Calculations on Tm₁₀Mn₁₃C₁₈ in I4̄3m, #217 with DFT-r2SCAN yield a non-4f contribution to the total magnetic moment of 0.00 μB per formula unit.
With DFT-r2SCAN, we obtain for Y2Mg2Ag in I4/mmm a small-sphere absorption in water over the 400–700 nm range of 28 μm²/μm³ and a small-sphere absorption in water over the 700–1350 nm range of 5.7 μm²/μm³.